According to GGA-PBE, the (100) surface of Li2AgAlN2 (Pmn21) (6.4 Å film) (remark: doubtful: the cells may differ in a second way, such as a distortion that only some of them made, so their differences needn't come from the stated change) has a surface formation energy of 0.6 J m-2.
According to Stillinger-Weber (force field), zinc-blende CdS(110) surface (F-43m, No. 216) (thickness t = 8.4 Å) has a surface formation energy of 0.9 J m-2.
At the optB88-vdW level, the (110) surface of WMoSi4 (P4/mmm) (9.0 Å film) (remark: doubtful: it includes the strain energy of another functional's geometry) shows a surface formation energy of 2.3 J m-2.
According to r2SCAN meta-GGA, the (010) surface of TiIrSi2 (P21/m) (4.0 Å film) (remark: doubtful: it includes the strain energy of another functional's geometry) has a surface formation energy of 1.5 J m-2.
At the PET-OMat-S (machine-learned potential) level, the (100) surface of ScCu2PS2 (I4/mmm) (7.3 Å film) shows a surface formation energy of 0.6 J m-2.
At the DFT-LDA level, trigonal ordered In0.5Ga0.5As0.5Sb0.5(11-20) surface (P3m1, No. 156) (thickness t = 6.4 Å) shows a surface formation energy of 0.5 J m-2.
According to r²SCAN+D3(BJ), cubic Ca2Si(111) surface (thickness t = 12.4 Å) (remark: doubtful: it includes the strain energy of another functional's geometry) has a surface formation energy of 0.6 J m-2.
According to PET-OMAD-S (machine-learned potential), face-centered cubic Pd(111) surface (thickness t = 11.4 Å) has a surface formation energy of 1.5 J m-2. As measured, Pd (fcc, Fm-3m) has a mean surface energy of 2.1 J/m².